DFT results

According to HSE, an adatom of O on free-standing monolayer WSe2 (2H) under 4% biaxial tension (remark: the same atoms are lower as another defect; such sites, shapes and spins missed their lab check) has an O height above the top atomic layer in charge state 0 of 1.50 angstrom, a net atomic charge of O from Bader analysis, charge state 0 of -1.00 e, a spin magnetic moment per supercell, charge state -1 of 1 μ_B, a minimum O–Se distance for defect charge -1 of 1.75 angstrom, an O height above the top atomic layer in charge state -1 of 0.13 angstrom and a net atomic charge of O from Bader analysis, charge state -1 of -1.12 e.

At the HSE level, O adatom on a freestanding 2H-MoSe2 monolayer (remark: the same atoms are lower as another defect; such sites, shapes and spins missed their lab check) shows an O height above the top atomic layer in charge state -1 of 1.47 angstrom and a net atomic charge of O from Bader analysis, charge state -1 of -1.02 e.